{"compound": "Zr3Zn4Sn2", "space_group": "C2/m", "method": "r²SCAN", "average interband ε₂ between 800 and 2500 nm": 33}
{"compound": "LiSO3Br", "space_group": "C2/m", "method": "r2SCAN+rVV10", "energy above the convex hull [meV per atom]": 23, "atomization energy per atom [eV atom⁻¹]": 3.95, "ρ [g/cm^3]": 2.72}
{"compound": "Zr2FeCu", "space_group": "Fm-3m, No. 225", "method": "r²SCAN", "N(E_F) [per eV per atom]": 0.74}
{"compound": "Sr5CaZn6", "space_group": "Cmmm, No. 65", "method": "r²SCAN", "CIELAB lightness": 83, "CIELAB a* (+ red, − green)": -1, "yellowness (b*)": 0.00, "chroma C*": 1}